DFT results

At the r2SCAN level, the recoil ejection of O from the surface of monoclinic-phase ZrO2(-111) without adsorbates (kick along the outward normal to the O atom, which has 3 O-Zr bonds to the surface and lies 0.45 Å below the highest atom, 1.33 nm² cell at 0 K) (remark: not checked against measurements) shows a vertical dissociation energy for removing a neutral oxygen atom at fixed geometry of 9.39 eV.
At the LAK on r²SCAN geometries level, a Ga atom (bonded to 4 O at 1.77 to 1.89 Å) in InGaZnO4 (amorphous, low density, 5.53 g/cm³) (defect-free, quenched sample 3) (remark: such values missed their lab check; a learned potential made the glass) shows a C_Q(⁷¹Ga) of -22.4 MHz.
At the HSE06 on r²SCAN geometries level, an In atom (bonded to 7 O; to 6 O without the defect; 2.53 Å from the defect) at interstitial H (charge -1; as a hydroxyl; nearest metals Ga at 2.5 Å, Ga at 2.5 Å, Ga at 2.5 Å, In at 2.5 Å and Ga at 3.1 Å) in amorphous oxide of In and Ga in the atomic ratio 1:1 (remark: such values missed their lab check, which had only other elements; a learned potential made the glass; metals trap two of the electrons, and in HSE06 such forms are almost never as stable as charge +1; includes a lasting rearrangement of the glass) shows a nuclear quadrupole interaction constant C_Q(¹¹⁵In) of 334 MHz.
At the PBEsol (partly with r²SCAN force constants) + T-matrix and Boltzmann transport level, a lanthanum atom occupying an aluminum lattice site in aluminum arsenide (neutral, 1e20 defects/cm³) (remark: the same calculation in r2SCAN missed its lab check; from a small supercell, whose images affect the defect strongly) shows a mean phonon-defect scattering rate τ⁻¹ at 0.5 THz from the force-constant perturbation V_K alone of 0.60 ns⁻¹, a mean phonon-defect scattering rate τ⁻¹ at 1 THz from the force-constant perturbation V_K alone of 110 ns⁻¹, a mean phonon-defect scattering rate τ⁻¹ at 1.5 THz from the force-constant perturbation V_K alone of 57 ns⁻¹, a mean phonon-defect scattering rate τ⁻¹ at 2 THz from the force-constant perturbation V_K alone of 81 ns⁻¹, a mean phonon-defect scattering rate τ⁻¹ at 3 THz from the force-constant perturbation V_K alone of 71 ns⁻¹ and a mean phonon-defect scattering rate τ⁻¹ at 4 THz from the force-constant perturbation V_K alone of 52 ns⁻¹.